DFT results

Zr2AuSb3 (P-4m2) / HSE / calculated band gap 0.00 eV
K3Cu3Nb2S8 (C2/c) / r2SCAN+rVV10 / hole effective mass along [010] 1.0 mₑ / hole effective mass at 7 degrees from the direction perpendicular to the bc plane 21 mₑ / effective mass of holes at 7° to the c-axis 41 mₑ
Ra3Sc2AmO9 (P-3m1) / r²SCAN / average Bader charge of Ra 1.61 e / average Bader charge of Sc 2.07 e / average Bader charge of Am 2.47 e / average Bader charge of O -1.27 e
GePd6Sb2 (P-62m) / r²SCAN / real part ε1 of the complex permittivity for 633 nm light -4.1 / imaginary part of the dielectric function at 633 nm 28
Sc2NbZn (P4/mmm) / r²SCAN / ρλ along the worst axis 19.0 ×10⁻¹⁶ Ω m²
C2H2BNF4 (P21) / r2SCAN+rVV10 shifted to the HSE06 gap / static index of refraction (electronic only) 1.47 / ε_inf 2.15 / index of refraction at 589 nm 1.48 / birefringence Δn at long wavelengths 0.121 / optical birefringence at 589 nm 0.128 / Abbe number Vd 72
Ge2WZr2 (P4/mbm) / r²SCAN / calculated energy gap including spin-orbit interaction 0.00 eV
Fe2MnRh9 (P4/mmm) / r²SCAN / g(EF) 0.91 per eV per atom
SrEuSi2N4 (I-4) / r2SCAN shifted to the HSE06 gap / direct absorption onset at α = 1 μm⁻¹ 3.18 eV / calculated blueshift of the absorption onset from the bandgap 0.04 eV / direct absorption onset at α = 10 μm⁻¹ 3.33 eV / coefficient of direct absorption for 589 nm light 0.00 per μm / ideal solar cell efficiency η (thickness L = 0.5 μm, direct absorption) 2.9 %
La2Ni3In5 (Cmc21) / r²SCAN / enthalpy of formation -0.44 eV atom⁻¹
Tb2Co(SO4)2(TeO3)2 (P-1) / r2SCAN+U / me*[100] 20 mₑ
AuIrS2 (P63/mmc) / r²SCAN / calculated minimum direct band gap with spin-orbit coupling 1.58 eV